Calculated properties

compound & space group & system & functional & remark & result \\
\hline
4H-ZnS & - & uniaxial strain ε = +2% along [0001] & Stillinger-Weber (force field) & - & strain energy 1.525 meV atom⁻¹; stress along the uniaxial loading direction (positive for tension) 1.256 GPa \\
TiAl3-type Pd$_3$In & - & uniaxial ε_[100] = +3%, ε$_⊥$ = 0 & PET-OMat-S (machine-learned potential) & - & strain energy 8.178 meV atom⁻¹; stress along the uniaxial loading direction (positive for tension) 5.150 GPa \\
monoclinic GaAl$_4$BP$_6$ & Cm & uniaxial strain ε = +1% along [010] & GFN1-xTB (tight binding) & - & strain energy 0.666 meV atom⁻¹; stress along the uniaxial loading direction (positive for tension) 1.069 GPa \\
cubic MoPt$_3$ & Pm$\bar{3}$m & (001)-plane biaxial strain: -1.5% & MEAM (force field) & - & strain energy 4.614 meV atom⁻¹; mean in-plane stress σ$_∥$ (positive = tensile) -3.440 GPa \\
triclinic AgSb$_2$F$_{12}$ & P$\bar{1}$ & (001) biaxial strain, ε$_∥$ = +1.6%, ε$_⊥$ = 0 & r2SCAN+D3(BJ) & - & strain energy 0.871 meV atom⁻¹; mean in-plane stress σ$_∥$ (positive = tensile) 0.652 GPa \\
orthorhombic Ni$_2$In & Cmcm & uniaxial strain ε = +3% along [100] & PET-MAD-S 1.6 (machine-learned potential) & - & strain energy 2.921 meV atom⁻¹; stress along the uniaxial loading direction (positive for tension) 2.426 GPa \\
orthorhombic ordered Zn$_{0.5}$Cd$_{0.5}$S$_{0.25}$Se$_{0.25}$Te$_{0.5}$ & Amm2 & -2.4% equibiaxial strain in (001) & MACE-MPA-0+D3(BJ) (machine-learned potential) & - & strain energy 4.472 meV atom⁻¹; mean in-plane stress σ$_∥$ (positive = tensile) -1.101 GPa \\
rhombohedral BaCaBiBr & R$\bar{3}$m & uniaxial strain ε = -4.5% along [1$\bar{1}$00] & PET-OMAD-S (machine-learned potential) & - & strain energy 6.109 meV atom⁻¹; stress along the uniaxial loading direction (positive for tension) -1.147 GPa \\
tetragonal YSc$_4$Ir$_5$ & P4/mmm & (001)-plane biaxial strain: +0.8% & PET-OMat-S (machine-learned potential) & - & strain energy 1.369 meV atom⁻¹; mean in-plane stress σ$_∥$ (positive = tensile) 1.515 GPa \\
monoclinic Ba$_3$Sr$_3$Ir$_3$Al$_2$Ga & Cm & uniaxial strain ε = +0.8% along [010] & MACE-MPA-0 (machine-learned potential) & - & strain energy 0.228 meV atom⁻¹; stress along the uniaxial loading direction (positive for tension) 0.260 GPa \\
orthorhombic Hf$_5$ZrC$_2$P$_2$ & Amm2 & (100)-plane biaxial strain: +3% & PET-OMat-S (machine-learned potential) & - & strain energy 25.98 meV atom⁻¹; mean in-plane stress σ$_∥$ (positive = tensile) 8.345 GPa \\
monoclinic RhSnTe & P2$_1$/c & (010)-plane biaxial strain: +3% & DFT-r2SCAN & - & strain energy 23.50 meV atom⁻¹; mean in-plane stress σ$_∥$ (positive = tensile) 5.316 GPa \\
trigonal CaK$_2$Se$_2$ & P$\bar{3}$m1 & (10$\bar{1}$0) biaxial strain, ε$_∥$ = +1.6%, ε$_⊥$ = 0 & DFT-PBEsol & - & strain energy 1.584 meV atom⁻¹; mean in-plane stress σ$_∥$ (positive = tensile) 0.757 GPa \\
cubic Y$_2$MnS$_4$ & Fd$\bar{3}$m & uniaxial strain ε = +2% along [001] & PET-OMat-S (machine-learned potential) & - & strain energy 1.577 meV atom⁻¹; stress along the uniaxial loading direction (positive for tension) 1.093 GPa \\
trigonal Fe$_7$Mn$_3$ & P3m1 & +4.5% shear deformation between [0001] and [11$\bar{2}$0] & MEAM (force field) & - & strain energy 2.542 meV atom⁻¹; shear component of the stress tensor 1.484 GPa \\
tetragonal BaZn$_2$Bi$_2$ & I4/mmm & uniaxial strain ε = +0.5% along [110] & BEEF-vdW & doubtful: the k-mesh, or the interpolation on it, may be too coarse & strain energy 0.052 meV atom⁻¹; stress along the uniaxial loading direction (positive for tension) 0.085 GPa \\
monoclinic Cr$_3$WB$_4$ & Pc & (001)-plane biaxial strain: +1.2% & PET-OMAD-S (machine-learned potential) & - & strain energy 4.387 meV atom⁻¹; mean in-plane stress σ$_∥$ (positive = tensile) 6.531 GPa \\
tetragonal NbCr$_6$Mo & P4/mmm & +1.12% shear deformation between [100] and [001] & PET-OMat-S (machine-learned potential) & - & strain energy 0.405 meV atom⁻¹; shear component of the stress tensor 0.876 GPa \\
monoclinic W$_2$Mo$_2$NbCrC$_6$ & Cm & (001) biaxial strain, ε$_∥$ = -3.6%, ε$_⊥$ = 0 & PET-OMAD-S (machine-learned potential) & - & strain energy 75.70 meV atom⁻¹; mean in-plane stress σ$_∥$ (positive = tensile) -36.15 GPa \\
orthorhombic Ca$_3$Mg & Cmcm & uniaxial strain ε = +0.75% along [001] & DFT-r2SCAN & doubtful & strain energy 0.234 meV atom⁻¹ \\
monoclinic La$_2$Mo$_2$C$_3$ & C2/m & (100)-plane biaxial strain: +1.5% & DFT-PBEsol & - & strain energy 3.552 meV atom⁻¹; mean in-plane stress σ$_∥$ (positive = tensile) 2.432 GPa \\
B3 BeS & - & (111)-plane biaxial strain: +1.5% & WC & - & strain energy 4.140 meV atom⁻¹; mean in-plane stress σ$_∥$ (positive = tensile) 3.279 GPa; hole effective mass (harmonic mean over directions) 0.477 m_e \\
tetragonal SnGe$_4$Se$_3$Te$_2$ & I4mm & (110)-plane biaxial strain: +2% & DFT-PBEsol & - & strain energy 7.339 meV atom⁻¹; mean in-plane stress σ$_∥$ (positive = tensile) 2.324 GPa \\
trigonal TiZr$_3$S$_4$Se$_4$ & P3m1 & uniaxial ε_[1$\bar{1}$00] = +1%, ε$_⊥$ = 0 & rev-vdW-DF2 & - & strain energy 0.776 meV atom⁻¹; stress along the uniaxial loading direction (positive for tension) 1.215 GPa \\